Calculated properties

SevenNet-0 (machine-learned potential) gives CuLiN in Pmn21 (remark: doubtful: it relaxed to a cell whose proportions differ from the given one's by over 8%) a minimum optical phonon frequency ω_min at the Γ point (imaginary modes negative) of 99.06 cm^-1. PBEsol predicts that Al2PoTe2 in Imm2 has a minimum optical phonon frequency ω_min at the Γ point (imaginary modes negative) of 23.20 cm^-1. PBEsol predicts that MgNaSb in P4/nmm (-1% uniaxial strain along [110]) has a minimum optical phonon frequency ω_min at the Γ point (imaginary modes negative) of 73.01 cm^-1. PBEsol predicts that AgPdZr in I4mm has a minimum optical phonon frequency ω_min at the Γ point (imaginary modes negative) of 134.3 cm^-1. PBEsol predicts that GaZnRhIr in F-43m has a minimum optical phonon frequency ω_min at the Γ point (imaginary modes negative) of 162.2 cm^-1. PBEsol predicts that CuMo2Al3 in P4/mmm has a minimum optical phonon frequency ω_min at the Γ point (imaginary modes negative) of 95.11 cm^-1. MACE-MPA-0 (machine-learned potential) gives Ti2MoPt in P4/mmm a minimum optical phonon frequency ω_min at the Γ point (imaginary modes negative) of 112.5 cm^-1. SevenNet-0 (machine-learned potential) predicts that Pt14VNb in P-1 has a minimum optical phonon frequency ω_min at the Γ point (imaginary modes negative) of 48.14 cm^-1. SevenNet-0+D3(BJ) (machine-learned potential) gives C5H5NO3 in Pnma (at 2 GPa) a minimum optical phonon frequency ω_min at the Γ point (imaginary modes negative) of -73.91 cm^-1. PET-OMat-S (machine-learned potential) predicts that SrCo2Ga2 in Fddd has a minimum optical phonon frequency ω_min at the Γ point (imaginary modes negative) of 58.89 cm^-1. BEEF-vdW predicts that NbAlCa2O6 in Fm-3m has a minimum optical phonon frequency ω_min at the Γ point (imaginary modes negative) of -186.0 cm^-1. SevenNet-0 (machine-learned potential) gives Rh2MnSb in I4/mmm (remark: doubtful: it relaxed to a cell whose proportions differ from the given one's by over 8%) a minimum optical phonon frequency ω_min at the Γ point (imaginary modes negative) of 71.35 cm^-1. PET-OMAD-S (machine-learned potential) predicts that Bi10NbHfLa6 in P-31m has a minimum optical phonon frequency ω_min at the Γ point (imaginary modes negative) of 36.38 cm^-1. PET-MAD-S 1.6 (machine-learned potential) gives AlGa4Sb5 in Cm a minimum optical phonon frequency ω_min at the Γ point (imaginary modes negative) of 32.45 cm^-1. PET-OMat-S (machine-learned potential) predicts that MgPb2NSb in P4/mmm has a minimum optical phonon frequency ω_min at the Γ point (imaginary modes negative) of -146.4 cm^-1. rVV10 predicts that AlCoIrMn in P4/nmm has a minimum optical phonon frequency ω_min at the Γ point (imaginary modes negative) of 96.16 cm^-1. PET-OMAD-S (machine-learned potential) gives SnInSb in F-43m a minimum optical phonon frequency ω_min at the Γ point (imaginary modes negative) of 87.05 cm^-1. PET-OMAD-S (machine-learned potential) gives Bi3Cu3Te5Se in Cm a minimum optical phonon frequency ω_min at the Γ point (imaginary modes negative) of 28.57 cm^-1. MACE-MPA-0 (machine-learned potential) gives Zn7BaO8 in P3m1 a minimum optical phonon frequency ω_min at the Γ point (imaginary modes negative) of 66.57 cm^-1. PET-OMAD-S (machine-learned potential) gives Ga7N2P3As2 in R3m a minimum optical phonon frequency ω_min at the Γ point (imaginary modes negative) of 38.40 cm^-1. PBEsol gives Sn2SrTe3 in Immm a minimum optical phonon frequency ω_min at the Γ point (imaginary modes negative) of 20.56 cm^-1. MACE-MPA-0 (machine-learned potential) predicts that Zr2HfGe2 in P3m1 has a minimum optical phonon frequency ω_min at the Γ point (imaginary modes negative) of -44.03 cm^-1. MACE-MPA-0 (machine-learned potential) gives TaTiNb2C4 in P3m1 a minimum optical phonon frequency ω_min at the Γ point (imaginary modes negative) of 98.29 cm^-1. PBEsol predicts that Li2MgI4 in Cmmm has a minimum optical phonon frequency ω_min at the Γ point (imaginary modes negative) of 52.39 cm^-1.